Calculated properties

Q: What does r2SCAN give for CuSiO3 [Pmma] (remark: not the ground state)?
A: The maximum local spin moment is 0.719 μB.

Q: What does r2SCAN-L give for Ba2IrMnO6 [Fm-3m]?
A: The maximum local spin moment is 3.328 μB.

Q: What does PBEsol give for the (001) surface of PuSi [Pnma] (5.6 Å film) (remark: doubtful: the result may have an error that comes from the set-up or the analysis)?
A: The maximum local spin moment is 5.090 μB.

Q: What does r2SCAN give for P on the O site (6-fold site) in A-type Y2O3 (1-in-18 replacement) (remark: doubtful: differences from other cells or methods may come from unequal k-meshes, smearings or other settings)?
A: The maximum local spin moment is 0.580 μB.

Task: estimate the WC result for Sr2ZrMnO6 [Fm-3m] (remark: not the ground state).
Answer: maximum local spin moment 2.509 μB

Q: What does B3PW91 give for BaSrLa2CoTe2O12 [R3]?
A: The maximum local spin moment is 2.708 μB.

Q: What does HSE06 give for a (110)-oriented surface of CoNiCu3Al5 [P4mm] (6.2 Å thick layer)?
A: The maximum local spin moment is 1.681 μB.

Q: What does r2SCAN give for a (100)-oriented surface of Rb2CrCl4 [I4/mmm] (5.0 Å thick layer)?
A: The maximum local spin moment is 3.579 μB.

Q: What does r2SCAN give for a (100)-oriented surface of MnAuO3 [P21/m] (13.3 Å thick layer) (remark: not the ground state)?
A: The maximum local spin moment is 3.369 μB.

Task: estimate the r2SCAN result for Mo substituting for Zr in SrZrO3 [Pnma] (12.5% Mo) (remark: doubtful: differences from other cells or methods may come from unequal k-meshes, smearings or other settings).
Answer: maximum local spin moment 1.199 μB

Q: What does r2SCAN give for a neutral Mo interstitial in Sr4MoAlO8 [Cmmm] (cell size N_atoms = 28) (remark: doubtful: differences from other cells or methods may come from unequal k-meshes, smearings or other settings)?
A: The maximum local spin moment is 2.168 μB.

Q: What does PBEsol give for a (110)-oriented surface of zircon-type HoVO4 (5.0 Å thick layer)?
A: The maximum local spin moment is 3.831 μB.